First-principles data

With HSE06 on r2SCAN geometries, we obtain for an O atom (bonded to 4 Zn; 2.91 Å from the defect) at an O vacancy holding two H (charge 0; as two H on metals; the missing O was bonded to 4 Zn; nearest metals Zn at 1.6 Å, Zn at 1.8 Å, Zn at 2.3 Å, Zn at 2.6 Å and Zn at 3.4 Å) in non-crystalline Ga-Zn oxide of metal composition Ga:Zn = 1:2 (remark: such values missed their lab check; a learned potential made the glass) a quadrupole coupling C_Q of ¹⁷O of 1.85 MHz.
Calculations on a Ga atom (bonded to 4 O; 3.33 Å from the defect) at an O vacancy holding one H (charge -1; as H on metal; the missing O was bonded to 3 In and 1 Ga; nearest metals In at 1.6 Å, Ga at 1.7 Å, In at 2.4 Å, In at 2.4 Å and Ga at 3.6 Å) in amorphous In-Ga oxide (In:Ga = 1:1) with LAK on r2SCAN geometries (remark: such values missed their lab check; a learned potential made the glass; metals trap two of the electrons, and in HSE06 such forms are almost never as stable as charge +1) yield a quadrupole coupling C_Q of ⁷¹Ga of 19.4 MHz.
Calculations on C on N's site next to Si on N's site in β-Si3N4 (P63/m) (charge -1, spin 1/2, on the N site with 3 Si at a mean 1.73 Å and the N site with 3 Si at a mean 1.73 Å, about C1 symmetry, nucleus: Si with 3 N at 1.74 to 1.79 Å and 1 C at 1.86 Å, 2.79 Å from the atom with the most spin) with HSE06 (remark: this charge is never the stable one) yield a net spin on the atom (in its Voronoi cell) of 0.070 electrons, a net s spin on the atom (in its PAW sphere) of 0.002 electrons, a net p spin on the atom (in its PAW sphere) of 0.012 electrons and a net d spin on the atom (in its PAW sphere) of 0.013 electrons.
With DD-PBE0 on HSE06 geometries, we obtain for a substitutional titanium impurity at the hafnium site neighboring a substitutional gallium impurity at the hafnium site (TiHf–GaHf) in HZO (HfZrO4) (Pc) (polar orthorhombic phase, Hf and Zr in alternate (001) planes, charge 0, spin 1/2, about C1 symmetry, nucleus: O with 1 Ti at 1.85 Å and 1 Zr at 2.18 Å, with the most spin) (remark: a lower, rearranged state exists) an isotropic ¹⁷O hyperfine coupling a of -45.2 MHz, an axial ¹⁷O hyperfine coupling b (A∥ = a + 2b) of -79.9 MHz, a quadrupole coupling eQVzz/h of ¹⁷O of -7.76 MHz and a net spin on the atom (in its Voronoi cell) of 0.507 electrons.
Calculations on a lone Au ad-atom directly on RuO2(110), with no layer in between with transition-state theory on RPBE with rev-vdW-DF2's prefactor (remark: the same calculation in r2SCAN+rVV10 missed its lab check on barriers; the search for paths was incomplete; the slab's magnetism may be an artefact; the prefactor is assumed, and may be tenfold off) yield a rate per path of hopping in the second easiest direction (25 °C) of 3.2e+06 s⁻¹, a rate per path of hopping in the second easiest direction (100 °C) of 4.5e+07 s⁻¹, a rate per path of hopping in the second easiest direction (250 °C) of 9e+08 s⁻¹ and a rate per path of hopping in the second easiest direction (400 °C) of 4.8e+09 s⁻¹.
Calculations on a substitutional silver impurity at the gallium site (AgGa) in CuAu-type InGaAs2 (ordered phase of the alloy, minimum-energy defect configuration at each q) with r2SCAN (remark: not checked against measurements) yield a relaxation volume (charge -2, Fermi level at the valence band top) of 7.2 Å³, a relaxation volume (charge -2, Fermi level at the conduction band bottom) of -23.6 Å³, a slope of the formation energy with tensile biaxial strain in the (001) plane (charge -2, Fermi level at the valence band top) of 18 meV/% and a slope of the formation energy with tensile strain under uniaxial stress along [100] of the tetragonal cell (charge -2, Fermi level at the valence band top) of 9 meV/%.
With PBEsol on HSE06 geometries, we obtain for F on O's site next to F on O's site in cubic Y2O3 (Ia-3) (charge +1, spin 1/2, about C1 symmetry, nucleus: F with 4 Y at 2.29 to 2.42 Å, part of the defect, 2.42 Å from the atom with the most spin) (remark: this charge is never the stable one; in a test radical the isotropic part was over 25% off the all-electron value) an isotropic ¹⁹F hyperfine coupling a of 192 MHz and an axial ¹⁹F hyperfine coupling b (A∥ = a + 2b) of 22.3 MHz.
With r2SCAN with a full core hole, we obtain for an O atom (of a hydroxyl; neighbours Ga at 1.86 Å (which has 4 O), Ga at 1.90 Å (5 O); H at 0.983 Å; 0.98 Å from the defect) at interstitial H (charge +1; as a hydroxyl; nearest metals Ga at 2.4 Å, Ga at 2.6 Å, Ga at 2.6 Å, Ga at 2.8 Å and Ga at 3.4 Å) in amorphous Ga-Zn oxide (Ga:Zn = 5:1) (remark: such values missed their lab check; a learned potential made the glass; includes a lasting rearrangement of the glass) a shift of the onset of the O K-edge absorption (relative to the same atom without the defect) of 1.41 eV and a shift of the centroid of the O K-edge absorption (relative to the same atom without the defect) of 0.95 eV.